DFT results

Ho3ScO6 in R-3 was studied in r2SCAN, where its compression modulus equals 164 GPa.
Within r2SCAN, B2 YMg in Pm-3m is found to have a compression modulus of 44 GPa. When it is measured, the bulk modulus is 42 GPa (Voigt average from measured stiffnesses).